First-principles data

* acetylacetone (enol) adsorbed on β-Si3N4(0001) with 6.0 F and 6.0 NH per nm², coverage 0.67 × 10¹⁴ cm⁻², molecular state: r²SCAN+rVV10 distortion energy of the surface on adsorption 0.03 eV, deformation energy of the adsorbate 0.03 eV, interaction energy between the deformed adsorbate and the deformed surface -0.68 eV, E_c^nl contribution to E_ads -0.33 eV